DFT results

* cadmium indium tin telluride CdIn2SnTe4 in I222: HSE06 calculated band gap 0.00 eV
* MoRe2B2 in P4/mbm: r2SCAN density 14.61 g cm⁻³, formation energy with respect to competing phases 238 meV per atom, cohesive energy 6.75 eV/atom, density of states at the Fermi level 0.51 per eV per atom